Calculated properties

| crystal | symmetry | theory | result |
|---|---|---|---|
| monoclinic NH4MoCl4 | C2 | r2SCAN+rVV10 | calculated minimum vertical gap between the valence and conduction bands 2.12 eV |
| cubic YMgAu2 | Fm-3m | DFT-r2SCAN | bulk elastic modulus 92 GPa |
| tetragonal CuAu2TaSe4 | P-42m | r2SCAN+D4 | enthalpy of formation -0.4 eV atom⁻¹ |
| trigonal PbCeCl6 | P-31c | r2SCAN+rVV10 | average volume per atom 30 Å³ per atom |